When LaSc3N2O3 [Cm] is calculated with GGA-PBEsol, the ΔH_f is -2.6 eV/atom.
When the Li2AgAsS4 (100) surface [#121] (8.3 Å film) is calculated with r2SCAN meta-GGA, the surface energy σ is 0.5 J/m2.
We ran PET-OMat-S (machine-learned potential) on Fe3Co2Ni [#156] (remark: not the ground state) and found that its volume per atom is 11 Å3/atom.
We ran HSE06 hybrid DFT on Ca2PF [#59] and found that its computed VBM–CBM gap is 1.9 eV.
When Cd on the Zn site (Cd_Zn) in Cu3Zn [#139] (1 in 9) is calculated with HSE06 hybrid DFT, the substitutional energy is 0.5 eV.
We ran PET-OMat-S (machine-learned potential) on Y2CoAl [#123] and found that its ΔH_f is -0.3 eV/atom.
We ran MS1 on IrPt2AgO6 [R3] and found that its ΔH_f is -0.3 eV/atom.
We ran GGA-PBEsol on CaAl2Se2Te2 [Cccm] and found that its volume per atom is 28 Å3/atom.
When the Sr4Sn2Bi5 (001) surface [#10] (9.9 Å film) is calculated with MS0, the E_vac − E_F is 3.7 eV.
When Li on the Mg site (Li_Mg) in BaMgAg [#62] (1 in 8) is calculated with HSE06 hybrid DFT, the substitutional energy is 0.1 eV.
When Sr3As2 [#164] is calculated with WC, the m_e* is 0.15 m_0.
When Mo2Cr [#164] is calculated with r2SCAN meta-GGA, the density of states N(E) averaged over approximately E_F ± 0.2 eV is 0.651 states/eV per atom and the avg. Fermi velocity v_F is 6.304 10⁵ m/s.